First-principles data

monoclinic Cs2Te5 (C2/m) by DFT-r2SCAN (remark: without LO-TO splitting) → highest zone-center phonon 172 cm⁻¹
rhombohedral Hg3Cd5S8 (R3m) by DFT-HSE06 → calculated band gap 1.27 eV
trigonal Cd2Hg2SSe3 (P3m1) by Stillinger-Weber (force field) → shear modulus (Hill average) 26.17 GPa, Young's modulus (Hill average) 67.90 GPa, elastic constant C11 93.45 GPa, elastic constant C12 39.80 GPa, elastic constant C13 35.12 GPa, elastic constant C33 95.93 GPa
orthorhombic ScInGaAl (Pmmm) by TM → calculated band gap 0.00 eV
kesterite Cu2NiGeS4 by PET-OMat-S (machine-learned potential) → volume 18.1 Å³ per atom
orthorhombic ZnCdHg2SeTe3 (Pmm2) by rev-vdW-DF2 → volume 33.1 Å³ per atom
RuGa2 (Fddd), +1.5% biaxial strain in the (001) plane by DFT-HSE06 → calculated smallest direct gap 1.514 eV
tetragonal Mn4Al3Ge (P4/mmm) by DFT-PBEsol → magnetic moment 0.78 μB per atom
tetragonal CrFePt2 (I-4m2) by DFT-HSE06 → volume 14.6 Å³ per atom
Hf2RhAu3 (P4mm), -0.5% uniaxial strain along [110] by DFT-r2SCAN → volume 17.7 Å³ per atom
orthorhombic MoWSi4 (Cmmm), with the lattice vectors of MoWGe4 by DFT-r2SCAN → lowest optical phonon at the zone centre (negative if imaginary) 144.9 cm⁻¹
trigonal VTi2SiC4 (P3m1), -1.5% strain along the [11-20] axis, no transverse cell relaxation by DFT-r2SCAN → mean distance to the nearest neighbour 1.937 Å, shortest distance from Si to its first shell of neighbours 1.873 Å, longest distance from Si to its first shell of neighbours 1.940 Å
orthorhombic In4AlAs2Bi3 (Imm2) by AM05 (remark: doubtful: it includes the strain energy of another functional's geometry) → formation energy -0.02 eV per atom
cubic Mg3ZnO4 (Pm-3m), uniaxial strain ε = -4.5% along [111] by DFT-PBEsol → volume 9.2 Å³ per atom
La8AgAuAl2 (I4/mmm) by TM → volume 29.0 Å³ per atom
tetragonal MnV3P2 (I4mm) by PET-OMat-S (machine-learned potential) → bulk modulus 158 GPa